Calculated properties

Compound & System & Method & Remark & Result \\
\hline
cubic gallium phosphide & As(Ga), net charge +2 e & DFT (r2SCAN) & - & isotropic on-site force constant of As 12.6 eV/Å² \\
AlMe3 adsorbed on β-Si3N4(10-10) with 4.5 NH2 and 4.5 NH per nm² & non-dissociative adsorption, θ = 0.76 nm⁻² & HSE06-D3//r²SCAN+rVV10 & not checked against measurements; counts from the monomer, though the vapour can be largely dimers & ΔE_ads (negative means binding) -1.69 eV \\